Computed values

ωB97M-V/SMD//B3LYP-D4 run on transition state in the aqueous cleavage of the Ti-N bond of TiF3-NHTi(OH)3 (a cluster model of the oxidised surface of a nitride of Ti) by water, 3 further explicit waters, in pure water, hydrolysis; at this point: Ti-N breaks finished: Ti(central)–N(leaving) Wiberg index = 0.05, central Ti atomic charge (IAO) = 1.60 e, q_IAO(leaving N) = -0.85 e